PBEsol gives Ca3PF3 in Pm-3m an elastic tensor component C44 of 28.29 GPa, a ν_H of 0.216, an isotropic aggregate V_P of 6.367 km s⁻¹, a speed of sound (shear waves, polycrystal) of 3.833 km s⁻¹ and a Θ_D (elastic) of 461.7 K.